First-principles data

Y4Sc2AlInN8 [#6] by DFT (PBE) -> mean bond length at the Al site for 6-fold coordination 2.228 angstrom, mean bond length at the In site for 6-fold coordination 2.348 angstrom